As1 P2 Sb1 (P1, triclinic), 2D slab, 2 monolayers; HSEsol (remark: doubtful: the step to a band edge, which was taken from another method's bands, may not hold here); ionization potential 4.06 eV
Cd2 O6 P1 Sb1, 2D slab; LDA (remark: doubtful); ionization potential 6.61 eV
SnSi5 (tin silicide) (I-4m2, tetragonal), (1 0 0) surface, 4.0-Å-thick slab passivated with hydrogen; LDA; ionization potential 4.81 eV
hexagonal MoTe2, 2D slab, 4 monolayers; rev-vdW-DF2; ionization potential 5.02 eV [measured: MoTe2 (P63/mmc): ionisation energy = 4.9 eV ((0001) face, photoemission)]